Simulation summary

r2SCAN+rVV10 predicts that the reaction C3H9OSi* + H* → C3H10OSi at a full inhibitor layer of hexamethyldisilazane (bound by SiMe3(NHSiMe3) + H* → SiC3H9* + SiC3H11N; 2.8 per nm²) on amorphous SiO<sub>2</sub> surface with an OH density of 4.1 nm⁻² (1.45 nm² of surface per supercell) (remark: this method missed its lab check on layers' densities and losses; a lower path may exist; an unconfirmed saddle; one patch of a glass that a learned potential made; the slab has a lower form) has an activation energy of 1.49 eV.
ωB97M-V//r2SCAN+rVV10 gives the reaction BH3(g) + H* → BH2* + H2(g) (exchange with a surface group; the two bonds swap partners) at a surface Si atom on H-covered Si(001)-2×1, strained by −1.5% in its plane (2.29 nm² cell) (remark: not checked against measurements; a higher saddle may lie on the way; no saddle was found) a transition-state energy relative to the adsorbed state of 0.81 eV.